* 2H-aluminum nitride, pair made of a Ga-for-Al substitution and an Al vacancy, charge -2, spin 1/2, about Cs symmetry, nucleus: N with 3 Al at 1.79 to 1.80 Å, 3.48 Å from the atom with the most spin, mean of 2 alike: HSE06 ¹⁴N principal hyperfine coupling constant (smallest in magnitude) 0.55 MHz, nitrogen-14 hyperfine interaction tensor eigenvalue with the middle absolute value 0.56 MHz, principal ¹⁴N hyperfine coupling constant of largest magnitude 5.00 MHz, core contribution to A_iso(¹⁴N) -1.37 MHz
* boron nitride (BN) (F-43m, no. 216), pair made of a Mg-for-B substitution and a Si-for-B substitution, charge +1, spin 1/2, about Cs symmetry, nucleus: N with 4 B at 1.56 to 1.57 Å, 2.31 Å from the atom with the most spin, mean of 2 alike: HSE06 ¹⁴N principal hyperfine coupling constant (smallest in magnitude) 0.86 MHz, nitrogen-14 hyperfine interaction tensor eigenvalue with the middle absolute value 0.94 MHz, principal ¹⁴N hyperfine coupling constant of largest magnitude 15.7 MHz, core contribution to A_iso(¹⁴N) -4.78 MHz
* wurtzite GaN (P63mc), interstitial Rh, charge +1, spin 1, about C3v symmetry, nucleus: N with 4 Ga at 1.94 to 1.95 Å, 5.52 Å from the atom with the most spin, mean of 3 alike: HSE06 ¹⁴N principal hyperfine coupling constant (smallest in magnitude) 1.02 MHz, nitrogen-14 hyperfine interaction tensor eigenvalue with the middle absolute value 1.02 MHz, principal ¹⁴N hyperfine coupling constant of largest magnitude 1.58 MHz, core contribution to A_iso(¹⁴N) -0.14 MHz